Calculated properties

Sc8C3NSe3 [R-3m] by r2SCAN → imaginary part of the interband dielectric function at 3 eV 7.4, imaginary part of the interband dielectric function at 5 eV 8.5
cesium sodium tin antimonide (Cs2NaSnSb2) [Ibam] by r²SCAN+rVV10 → imaginary part of the interband dielectric function at 3 eV 11, imaginary part of the interband dielectric function at 5 eV 6.5
TiTaNbMo intermetallic [Imm2] by r2SCAN → imaginary part of the interband dielectric function at 3 eV 18, imaginary part of the interband dielectric function at 5 eV 17
barium palladium silicide (BaPdSi2) [Cmcm] by r2SCAN → imaginary part of the interband dielectric function at 0.5 eV 41, imaginary part of the interband dielectric function at 0.75 eV 30, imaginary part of the interband dielectric function at 1 eV 20, imaginary part of the interband dielectric function at 1.25 eV 14, imaginary part of the interband dielectric function at 1.5 eV 12, imaginary part of the interband dielectric function at 2 eV 9.5
calcium platinum arsenide (CaPt3As) [I4mm] by r2SCAN → imaginary part of the interband dielectric function at 3 eV 13, imaginary part of the interband dielectric function at 5 eV 5.9
zirconium aluminum boride (ZrAlB4) [P6/mmm] by r2SCAN → imaginary part of the interband dielectric function at 3 eV 14, imaginary part of the interband dielectric function at 5 eV 9.7
Y2WCoSi2C [Cm] by r2SCAN → imaginary part of the interband dielectric function at 3 eV 14, imaginary part of the interband dielectric function at 5 eV 8.4
Ca2CuZn intermetallic [P4/mmm] by r2SCAN → imaginary part of the interband dielectric function at 3 eV 7.5, imaginary part of the interband dielectric function at 5 eV 3.8
barium lanthanum bismuth oxide (Ba3LaBi2O9) [P-3m1] by r2SCAN → imaginary part of the interband dielectric function at 0.5 eV 0.00, imaginary part of the interband dielectric function at 0.75 eV 0.00, imaginary part of the interband dielectric function at 1 eV 0.00, imaginary part of the interband dielectric function at 1.25 eV 0.01, imaginary part of the interband dielectric function at 1.5 eV 0.67, imaginary part of the interband dielectric function at 2 eV 1.4
platinum tin germanide (Pt2SnGe2) [C2/m] by r2SCAN → imaginary part of the interband dielectric function at 3 eV 18, imaginary part of the interband dielectric function at 5 eV 8.4
LiV2B6 [P6/mmm] by r2SCAN → imaginary part of the interband dielectric function at 0.5 eV 52, imaginary part of the interband dielectric function at 0.75 eV 40, imaginary part of the interband dielectric function at 1 eV 32, imaginary part of the interband dielectric function at 1.25 eV 38, imaginary part of the interband dielectric function at 1.5 eV 34, imaginary part of the interband dielectric function at 2 eV 25
BaPtZn intermetallic [Pnma] by r2SCAN → imaginary part of the interband dielectric function at 0.5 eV 36, imaginary part of the interband dielectric function at 0.75 eV 27, imaginary part of the interband dielectric function at 1 eV 30, imaginary part of the interband dielectric function at 1.25 eV 27, imaginary part of the interband dielectric function at 1.5 eV 23, imaginary part of the interband dielectric function at 2 eV 14
IrPdSn2 intermetallic [Pmc2_1] by r2SCAN → imaginary part of the interband dielectric function at 3 eV 14, imaginary part of the interband dielectric function at 5 eV 10
lanthanum nickel palladium antimonide (La2Ni3PdSb4) [P-4m2] by r2SCAN → imaginary part of the interband dielectric function at 3 eV 12, imaginary part of the interband dielectric function at 5 eV 8.1
Sr10Al4Si6O [Immm] by r2SCAN → imaginary part of the interband dielectric function at 3 eV 9.3, imaginary part of the interband dielectric function at 5 eV 5.8
titanium nickel oxide (Ti4Ni2O) [Fd-3m] by r2SCAN → imaginary part of the interband dielectric function at 3 eV 20, imaginary part of the interband dielectric function at 5 eV 8.9
MnCoIr2 intermetallic [I-4m2] by r2SCAN → imaginary part of the interband dielectric function at 0.5 eV 122, imaginary part of the interband dielectric function at 0.75 eV 86, imaginary part of the interband dielectric function at 1 eV 58, imaginary part of the interband dielectric function at 1.25 eV 50, imaginary part of the interband dielectric function at 1.5 eV 44, imaginary part of the interband dielectric function at 2 eV 34
palladium bismuth antimonide (Pd2BiSb) [P-6m2] by r2SCAN → imaginary part of the interband dielectric function at 0.5 eV 48, imaginary part of the interband dielectric function at 0.75 eV 55, imaginary part of the interband dielectric function at 1 eV 43, imaginary part of the interband dielectric function at 1.25 eV 34, imaginary part of the interband dielectric function at 1.5 eV 25, imaginary part of the interband dielectric function at 2 eV 13
Mg5Ga2 [Ibam] by r2SCAN → imaginary part of the interband dielectric function at 0.5 eV 48, imaginary part of the interband dielectric function at 0.75 eV 25, imaginary part of the interband dielectric function at 1 eV 21, imaginary part of the interband dielectric function at 1.25 eV 34, imaginary part of the interband dielectric function at 1.5 eV 76, imaginary part of the interband dielectric function at 2 eV 38
yttrium iridium carbide (YIrC2) [Amm2] by r2SCAN → imaginary part of the interband dielectric function at 0.5 eV 3.9, imaginary part of the interband dielectric function at 0.75 eV 11, imaginary part of the interband dielectric function at 1 eV 16, imaginary part of the interband dielectric function at 1.25 eV 9.5, imaginary part of the interband dielectric function at 1.5 eV 8.0, imaginary part of the interband dielectric function at 2 eV 12
scandium gold silicide (Sc2AuSi2) [P4/mbm] by r2SCAN → imaginary part of the interband dielectric function at 0.5 eV 24, imaginary part of the interband dielectric function at 0.75 eV 25, imaginary part of the interband dielectric function at 1 eV 23, imaginary part of the interband dielectric function at 1.25 eV 24, imaginary part of the interband dielectric function at 1.5 eV 21, imaginary part of the interband dielectric function at 2 eV 18
Cu3SnSe3S [Cm] by r2SCAN → imaginary part of the interband dielectric function at 0.5 eV 17, imaginary part of the interband dielectric function at 0.75 eV 8.7, imaginary part of the interband dielectric function at 1 eV 3.5, imaginary part of the interband dielectric function at 1.25 eV 2.1, imaginary part of the interband dielectric function at 1.5 eV 3.8, imaginary part of the interband dielectric function at 2 eV 4.5
cubic TbH2 by r2SCAN → imaginary part of the interband dielectric function at 3 eV 7.5, imaginary part of the interband dielectric function at 5 eV 4.8
zirconium tin carbide (Zr6Sn2C) [Fm-3m] by r2SCAN → imaginary part of the interband dielectric function at 0.5 eV 102, imaginary part of the interband dielectric function at 0.75 eV 57, imaginary part of the interband dielectric function at 1 eV 24, imaginary part of the interband dielectric function at 1.25 eV 30, imaginary part of the interband dielectric function at 1.5 eV 18, imaginary part of the interband dielectric function at 2 eV 19